(10-10)-oriented TiAl2 surface in P6_3/mmc, 13.2 Å film | HSEsol (remark: doubtful: it includes the strain energy of another functional's geometry) | surface energy: 1.77 J m-2
CsRbTe in P4/nmm | r²SCAN | length of lattice vector a: 6.186 Å | c-axis lattice parameter: 8.767 Å
AuCoF6, Rh substituting for Co in a sheet, 1 in 4 | HSEsol | calculated largest spacing between adjacent energy levels near the Fermi level: 1.779 eV | calculated occupied-unoccupied gap: 1.779 eV | total spin moment per cell: 12 μB | highest spin magnetic moment among all atomic sites: 3.124 μB
ordered Ta0.5Nb0.5S2 in I4_1md | PET-OMAD-S (machine-learned potential) | ΔEf: -0.97 eV/atom
Ti3Fe4P4 in Immm, Mo substituting for Ti (6-fold site), 1 in 9 | HSE06 | near-Fermi-level density of states (DOS, window half-width ≈ 0.4 eV): 0.293 states/eV per atom
Pb4CdTeS4 in Immm | HSE06 | calculated electronic band gap: 0.80 eV
HfSTe in P2/m, 2D sheet, 2 layers | BEEF-vdW | vacuum work function: 5.20 eV
Rb2H2Te in C2/c, (010) surface, 8.9 Å film | LDA | IP: 3.77 eV
CuIn3As2Se2 in P-4m2, neutral As antisite on the Cu site, 32-atom cell, from the pure elements | AM05 (remark: doubtful: it includes the strain energy of another functional's geometry) | E_f: 2.26 eV
M-type LuTaO4 in C2/c | GGA-PBEsol | electron band mass: 1.52 mₑ
Ca2La2Ru in P4/mmm, neutral Ca antisite on the La site, 30-atom cell, from the pure elements | r²SCAN | E_f: 0.20 eV
Mn2FePtNi4 in P-1 | r²SCAN (remark: doubtful: it relaxed to a cell whose proportions differ from the given one's by over 8%) | calculated electronic band gap: 0.00 eV